Within WC, NbNi2 [Immm] is found to have a volume of 12.7 Å3/atom.
Fr2ZnCdAs2 [P-6m2] (1 + 1 superlattice) was studied in r2SCAN+SOC, where its volume equals 34.2 Å3/atom.